one W atom on free-standing monolayer 1H-WSe2 with a vacancy of one W and all its six Se neighbours, at the transition state for passing through by r²SCAN+rVV10 => atom-to-midplane distance of the sheet 0.24 Å, electrons lost by W according to Bader charge analysis 0.36 e, Hirshfeld spin population of W, N↑ − N↓ 1.64 μ_B, M_tot 0 μ_B, smallest W···W distance 2.94 Å, deformation energy of the sheet 2.09 eV
one Kr atom on suspended graphene with a hexagonal hexavacancy whose 6 edge carbons are substituted with N, at the transition state for passing through by r²SCAN+rVV10 => distance to the membrane center plane 0.00 Å, lateral distance from the defect center 0.00 Å, atoms-in-molecules (Bader) charge of the krypton atom -0.01 e, smallest separation between the guest krypton and any nitrogen atom of the host sheet 2.87 Å, pore expansion ⟨Δr_∥⟩ (mean in-plane displacement of the nearest atoms, positive away from the guest) 0.04 Å, largest shift in position of a sheet atom 0.04 Å
Mo single atom + 2 V_Se2 (adjacent columns) in free-standing 1H-MoSe2 monolayer, at the transition state for passing through by r²SCAN+rVV10 => atom-to-midplane distance of the sheet 1.52 Å, electrons lost by Mo according to Bader charge analysis 0.58 e, smallest Mo···Mo distance 2.21 Å, r_min(Mo–Se) 2.47 Å, deformation energy of the sheet 4.09 eV
one Fe atom on free-standing monolayer 1H-MoS2 with Nb in place of one Mo, where it lands by r²SCAN+rVV10 (remark: this method missed its lab check) => atom-to-midplane distance of the sheet 2.65 Å